Computed values

[DFT (PBEsol)] Mg4PdAu2(0001) (space group R-3m), film 21.9 angstroms in thickness: surface energy per unit area = 0.87 J m-2
[DFT (LDA)] Ca3W2N6 (space group I4/mmm) (remark: doubtful: it includes the strain energy of another functional's geometry): E_form = -1.50 eV atom⁻¹
[PBEsol+DMFT] Sc2TiMnSi2 (space group P-4m2), (001) surface, 21.1 Å film: maximum dynamically screened moment of a d shell in the paramagnetic state = 1.113 μB, largest instantaneous d-shell moment m_inst = 2.258 μB, effective mass enhancement = 1.580
[DFT (PBEsol)] BiSbTe3, sheet: E_vac − E_CBM = 4.39 eV
[PET-MAD-S 1.6 (machine-learned potential)] ScCu5 (space group P6/mmm): elastic stiffness coefficient c44 = 50.57 GPa, VRH Poisson's ratio = 0.293
[PET-OMat-S (machine-learned potential)] In2Ga4As3Sb3 (space group P31m), Sn-for-As substitution (SnAs), 1 out of 9: substitution energy E_sub = 0.97 eV
[DFT (r2SCAN)] Pt2Pd3Zn2(100) (space group C2/m), film 13.1 angstroms in thickness: computed Eg = 0.00 eV
[DFT (PBEsol)] TiTaV2O6 (space group R3): electronic density of states near the Fermi level (within about 0.4 eV) = 0.479 states/eV per atom, spin polarization near EF = 34.31 %, maximum spin magnetic moment on a single atom = 1.378 μB
[DFT (r2SCAN)] SrCa2YSe4 (space group P2/m): a = 7.284 Å, b = 4.195 Å, c lattice constant = 7.326 Å
[hybrid DFT (HSE06)] TaWSe3Te (space group Imm2), neutral interstitial Cu atom (Cu_i), 24-atom supercell: electronic density of states near the Fermi level (within about 0.4 eV) = 0.187 states/eV per atom
[hybrid DFT (HSE06)] Y8C3NS4 (space group R-3m), neutral Y interstitial, 32-atom cell, from the pure elements (remark: doubtful: it includes the strain energy of another functional's geometry): defect formation enthalpy ΔHf = 6.48 eV
[DFT (PBEsol)] Cd4ZnS4Te (space group R3m): computed electronic gap between occupied and empty levels = 0.000 eV
[PET-MAD-S 1.6 (machine-learned potential)] Mg2La3In(101) (space group P4/mmm), film 14.8 angstroms in thickness: surface energy per unit area = 0.89 J m-2
[hybrid DFT (HSE06)] CsFe2S3 (space group C2/m), neutral Cs vacancy (VCs), relative to the pure elements, supercell of 24 atoms (remark: doubtful: it includes the strain energy of another functional's geometry): defect formation enthalpy ΔHf = 4.26 eV
[hybrid DFT (HSE06)] Cd2SeTe (space group I-42d): elastic stiffness coefficient c44 = 22.22 GPa, VRH Poisson's ratio = 0.345, polycrystalline longitudinal sound velocity = 3.435 km s⁻¹, polycrystalline shear wave velocity = 1.671 km s⁻¹, θD from elastic constants = 176.0 K
[DFT (r2SCAN)] Fr2CuF6 (space group Fm-3m), neutral interstitial H atom (H_i), 36-atom supercell (remark: doubtful: the cells may differ in a second way, such as a distortion that only some of them made, so their differences needn't come from the stated change): electronic density of states near the Fermi level (within about 0.4 eV) = 0.262 states/eV per atom
[HISS] RaMg2S3 (space group Immm): computed min. direct gap = 4.083 eV
[DFT (r2SCAN)] hexagonal HfB2, neutral interstitial O atom (O_i), 24-atom supercell: electronic density of states near the Fermi level (within about 0.4 eV) = 0.141 states/eV per atom
[HISS+SOC] La2Ni2O5(101) (space group P42/m), film 8.3 angstroms in thickness: computed min. direct gap = 3.510 eV
[MACE-MPA-0 (machine-learned potential)] Hf3ZrS4Se4 (space group P2/m), neutral Hf vacancy (VHf) (site 2 of 3), relative to the pure elements, supercell of 24 atoms (remark: doubtful: it includes the strain energy of another functional's geometry): defect formation enthalpy ΔHf = 6.39 eV
[DFT (PBEsol)] FePt2 (space group I4/mmm), (001) surface, 17.0 Å film (remark: doubtful): MAE (positive for easy axis) = 1.835 meV/atom
[PET-OMat-S (machine-learned potential)] Mg3Y3LuCo2 (space group Pm): K0 = 47 GPa
[DD-r2SCANH] Sc2GaAl2N5 (space group R-3m), neutral Sc-on-Al antisite, 40-atom cell: computed widest band gap in the vicinity of the Fermi level = 2.498 eV, computed electronic gap between occupied and empty levels = 2.498 eV
[RPA@r2SCAN] TaV3Mn2Os2 (space group I4mm): mixing enthalpy with respect to P4/mmm Ta2MnOs and P4/mmm V2MnOs = 16.66 meV/atom